Calculated properties

crystal	case	theory	shortest W_ads–C_surf bond distance [Å]
WF6 adsorbed on a bare TaC(100) slab	associative (non-dissociative) adsorption at 0.78 nm⁻²	vdW-DF2	2.09